formula  symmetry  case  functional  remark  result
tetragonal (P42/nmc) phase of ZrO₂ doped with Zn on 3.12% of cation sites, with 1.56% of the O sites vacant for charge compensation  -  in-plane lattice fixed to the polar phase's (111) plane at -2% biaxial strain, most stable orientation of this phase, one Zr₃₁ZnO₆₃ special quasirandom structure  DFT (LDA)  the same calculation in r2SCAN+rVV10 missed its lab check  mean static permittivity (at fixed strain) 38.1; static permittivity normal to the film (at fixed strain, with its fourfold axis at about 55° to the film's normal) 47.5; lowest principal static permittivity (at fixed strain) 21.1; middle principal static permittivity (at fixed strain) 35.7; highest principal static permittivity (at fixed strain) 57.3
monoclinic ZrO₂  P2₁/c  Rh substitutional on Zr, μ_tot(q = -4) = 1 μB, μ_tot(q = -5) = 0 μB, q = -4 in a metastable atomic configuration  HISS  one charge is never the lowest (negative U); it has rearranged away from the named sites; a lower electronic state was found; one vibration describes it poorly; the host also self-traps holes; such values missed their lab check  emission width at 0 K (hole capture at charge -5) 0.40 eV
reaction Ti(cyclo[CCHCHCHCH])(N(CH3)2)3* → Ti(N(CH3)2)3* + cyclo[CCHCHCHCH]* on Si-terminated C54-TiSi2(111)  -  -  rev-vdW-DF2  this method puts whole depositions too far uphill; the surface itself rearranges  reaction energy (each species adsorbed separately) -0.19 eV
bixbyite In2O3  Ia-3  Al on In's site next to interstitial H, charge +1, on the In site with 6 O at 2.18 Å, atom: Al with 6 O at 1.90 to 2.05 Å, part of the defect  HSE06 ΔSCF on r2SCAN geometries  such values missed their lab check, which had only other elements  core-level Al 2p binding-energy shift (relative to Al on In's site at charge 0) 0.45 eV
first activated complex formed when an aqueous NH₂O⁻ ion breaks the silicon–oxygen bond of the SiO₂ model compound Si(OH)F₂-OSiH₃  -  3 further explicit waters, etchant at 1 mol/L, associative path; at this point: Si-O forms and 2 H transfers  B3LYP-D4/C-PCM  -  Si-O distance (bond to the leaving group) 1.665 Å; magnitude of the imaginary frequency 604 cm-1; Si-O distance (forming bond) 1.973 Å; angle between the forming bond and the bond to the leaving group 87 degrees
gaseous GeMe3Cl⁻  -  doublet, in loosely held pieces, anion of: chlorotrimethylgermane  ωB97X-D3(BJ)  the ion is at best metastable  shortest Ge-C distance 1.959 Å; Ge-Cl distance 3.796 Å
rearranged form of hydroxylated hexagonal La2O3(0001), with OH, after adsorbing 5.0 HF per nm²  -  removal of one surface atom as H2O(g), 1.20 nm² cell  r2SCAN+rVV10  not checked against measurements; a rebuilt layer, which a real surface needn't reach; an upper bound  removal energy (at the easiest site found, with any ligands taken from the surface) 1.41 eV
amorphous Al2O3 with 7.2 OH per nm²  -  Mo(CO)6 adsorbed on a full inhibitor layer of methanesulfonic acid (bound by MeSO3H + OH* → CH3SO3* + H2O; 3.6 per nm²), less one molecule per cell,, 1.11 nm² cell  transition-state theory on rev-vdW-DF2//r2SCAN+rVV10  not checked against measurements; one patch of a glass that a learned potential made; the slab has a lower form; with estimated vibrations  Arrhenius activation energy of molecular desorption (250 °C) 0.40 eV; log10 of the rate constant of molecular desorption in s⁻¹ (150 °C) 11.6; log10 of the rate constant of molecular desorption in s⁻¹ (250 °C) 12.5
RuTi  Pm-3m  W substitutional on Ti, chemical potentials bounded by the elemental phases or spontaneous vacancy formation, competing compounds not considered  PBEsol on r2SCAN geometries  not checked against measurements  solution energy (Ru-rich, W from bulk W) 0.25 eV; solution energy (Ti-rich, W from bulk W) 1.75 eV
Ti₂CN  I4₁/amd  Cu substitutional on Ti, alloy with an ordered atomic arrangement  optB86b-vdW on r2SCAN geometries  not checked against measurements  solution energy (against bulk Cu and bulk Ti) 5.42 eV
Mo(NMe2)4 adsorbed on Si0.5Ge0.5(100)-(2×1), with one H on each dimer atom  -  adsorbed as the whole molecule, 0.82 per square nanometre  r2SCAN+rVV10  the gap nearly closes, so it's sensitive to the cell and method; one random arrangement of the alloy  deformation energy of the surface 0.01 eV; deformation energy of the adsorbate 0.02 eV; interaction energy of the deformed adsorbate and surface -0.74 eV; nonlocal dispersion term of the adsorption energy -0.57 eV
reaction Mo(N(CH3)2)4* → Mo(N(CH3)2)3* + N(CH3)2* on Si-terminated tetragonal MoSi2(112) precovered with 15.7 Si per nm²  -  periodic surface cell of 1.65 square nanometres  rev-vdW-DF2  this method missed its lab check on clean surfaces' barriers; the barrier may be too high, as the path starts above the reactants' lowest state; the search may have missed a lower arrangement of the layer; the layer is metastable  energy of the transition state relative to the gas-phase reactant -2.22 eV
complexation equilibrium [Co(H₂O)₆]²⁺ + C₃H₆NO₃⁻ ⇌ [Co(C₃H₆NO₃)(H₂O)₄]⁺ + 2 H₂O in water  -  ligand, in any protonation state: L-serinate  PBE0-D3(BJ)/SMD//B3LYP-D4 with 12 explicit outer waters  the same calculation in ωB97M-V/SMD missed its lab check; the method's mean absolute error on like measurements is 2.2 log units  log10 of the binding constant at 25 °C 11.0
amorphous In-Ga-O with In:Ga = 2:1  -  O atom (neighbours Ga at 1.84 Å (which has 4 O), In at 2.13 Å (5 O), In at 2.28 Å (5 O), In at 2.29 Å (6 O); 2.7 Å from the defect) at an O vacancy holding one H (charge +1; as H on metal; the missing O was bonded to 2 In and 1 Ga; nearest metals In at 2.0 Å, In at 2.1 Å, Ga at 2.8 Å, In at 3.1 Å and Ga at 3.2 Å)  r2SCAN ΔSCF  not checked against measurements; a learned potential made the glass; includes a lasting rearrangement of the glass; without the cell's charged background, about 0.2 eV higher per unit of positive charge  core-level O 1s binding-energy shift (relative to its element's mean in the defect-free film) 0.48 eV
one F atom replacing one O atom in a-InGaZnO₄ at a reduced density of 5.24 g/cm³  -  mean across sites, E_F at CBM, reservoirs ½F₂ and ½O₂  HSE06 (relaxed in HSE06)  a learned potential made the glass; not checked against measurements; some of its traps are shallow in r2SCAN, and may ionise in a larger cell  formation energy (charge -1) 0.21 eV
C15 LaPt₂  Fd-3m  structure optimized with r2SCAN  r2SCAN + spin-orbit coupling + Boltzmann transport with a constant relaxation time  the same calculation in r2SCAN missed its lab check on Hall coefficients for a constant mean free path  ordinary weak-field Hall coefficient at 295 K (negative if electron-like) 10.9 ×10⁻¹⁰ m³/C
gas-phase reaction BiI → Bi + I  -  -  CCSD(T)//PBE0-D3(BJ)  not checked against measurements; spin-orbit coupling is treated only roughly  bond dissociation enthalpy at 298 K 189.0 kJ/mol
Br-loss channel forming GeF⁻ in DEA to gaseous GeFBr  -  -  ωB97M-V//ωB97X-D3(BJ)  not checked against measurements  thermochemical threshold energy at 0 K 2.62 eV
gas-phase reaction CdF2 → CdF + F  -  -  a collision-limit estimate on CCSD(T)//PBE0-D3(BJ)  not checked against measurements  log10 of an upper bound on the high-pressure rate constant in s⁻¹ (200 °C) -29.9; log10 of an upper bound on the high-pressure rate constant in s⁻¹ (300 °C) -21.7; log10 of an upper bound on the high-pressure rate constant in s⁻¹ (400 °C) -16.0
rutile-type TiO₂  -  (110) layer at 25% of the full epitaxial strain imposed by IrO₂, P42/mnm symmetry, ideal rutile setting with a ≤ b, single-domain response at constant strain and 0 K  DFT (LDA)  the same calculation in r2SCAN+rVV10 missed its lab check; functionals disagree on whether it's polar; undoped rutile TiO2 comes out much too soft  permittivity between fields of ±1 MV/cm (normal to the film) 201; polarization induced by 1 MV/cm (normal to the film) 17.68 μC/cm²; energy density stored at 1 MV/cm (normal to the film) 7.46 J/cm³
clean tungsten (110) surface  -  reaction [C5H4N]* + Hf(MeCp)2Me(OMe) → Me* + [C5H4N]Hf(MeCp)2(OMe)* (Hf(MeCp)2Me(OMe) = methoxo(methyl)bis(methylcyclopentadienyl)hafnium) at a full inhibitor layer of pyridine (bound by pyridine → C5H4N* + ½ H2; 4.7 per nm²), 1.48 nm² slab cell, gas phase at 10 Pa  transition-state theory on rev-vdW-DF2//r2SCAN+rVV10  not checked against measurements; from a constrained structure, not a true saddle; with estimated vibrations  log10 of the rate constant of the reaction from the adsorbed state in s⁻¹ (250 °C) -28.9
the gas-phase ion-pair formation e⁻ + WHCl3 → WHCl2⁺ + Cl⁻ + e⁻  -  -  ωB97M-V//ωB97X-D3(BJ)  not checked against measurements  thermochemical threshold energy at 0 K 8.86 eV
β-Si₃N₄  -  O substitutional on N paired with a P substitutional on Si, charge -1, spin 1/2, on the N site with 3 Si at a mean 1.73 Å, about C1 symmetry, nucleus: Si with 4 N at 1.72 to 1.74 Å, 2.58 Å from the atom with the most spin  r2SCAN on HSE06 geometries  this charge is never the stable one  net spin on the atom (in its Voronoi cell) 0.043 electrons
amorphous In-Ga-Zn oxide (In:Ga:Zn = 1:1:2)  -  O atom (of a hydroxyl; neighbours Zn at 1.96 Å (which has 4 O), In at 2.13 Å (5 O); H at 0.979 Å; 0.98 Å from the defect) at interstitial H (charge +1; as a hydroxyl; nearest metals Zn at 2.3 Å, In at 2.5 Å, Zn at 2.6 Å, In at 2.7 Å and Zn at 3.2 Å)  LAK with a full core hole on r2SCAN geometries  such values missed their lab check; a learned potential made the glass  shift of the onset of the O K-edge absorption (relative to the same atom without the defect) 2.17 eV; shift of the centroid of the O K-edge absorption (relative to the same atom without the defect) 1.14 eV